Calculated properties

TiVC2, (11-20) thin film, slab thickness of about 7 Å, indexed in the ordered cell, V atoms nearest the surface replaced with Ta / r2SCAN meta-GGA / work function Φ 3.78 eV
cubic Fr2WBr6(111) [Fm-3m], 12.3 Å thin film / r2SCAN meta-GGA / work function Φ 4.05 eV
monoclinic AgOF(010) [C2/m], 7.2 Å thin film / DFT-LDA (remark: doubtful: the cell's symmetry or starting geometry may have kept it from a lower structure) / work function Φ 5.71 eV
SrCa2Al, (110) film, about 8 Å thick (on the ordered crystal's own axes), with Y for the outermost Ca / r2SCAN meta-GGA / work function Φ 3.13 eV
WCu4Al3, (110) thin film, approximately 8 Å thick / rev-vdW-DF2 / work function Φ 4.59 eV
orthorhombic Hf4RhPd(100) [Cmmm], 9.2 Å thin film / HISS / work function Φ 3.98 eV
BaAu2 [I41/amd], (100) surface, 8.9 Å film / r2SCAN meta-GGA / work function Φ 3.04 eV
tetragonal Co8Ga(001) [I4/mmm], 5.2 Å thin film / HISS / work function Φ 4.11 eV
hexagonal PtAs(10-10) [P63/mmc], 6.7 Å thin film / r2SCAN+D3(BJ) / work function Φ 5.04 eV
monoclinic Pd5Ag2(001) [C2/c], 10.7 Å thin film / r2SCAN-L / work function Φ 4.65 eV
GaO [Imm2], (110) surface, 5.8 Å film / DFT (PBEsol) / work function Φ 5.13 eV
CaRuP [P4/nmm], (101) surface, 10.4 Å film / DFT-LDA (remark: doubtful: the cells may differ in a second way, such as a distortion that only some of them made, so their differences needn't come from the stated change) / work function Φ 3.44 eV